With r²SCAN, we obtain for Zn-doped InAlP2 (P-4m2, 1.4×10²¹ cm⁻³, 12.5% of Al sites substituted) (ordered alloy, periodic array of neutral dopants, at the undoped r2SCAN lattice, site symmetry -42m) (remark: not checked against measurements) an avg. NN bond length at the Zn atom of 2.392 angstrom, a Zn off-centering distance of 0.00 angstrom and a mean radius R1 of the replaced atom's first coordination shell in the dopant-free host of 2.389 angstrom.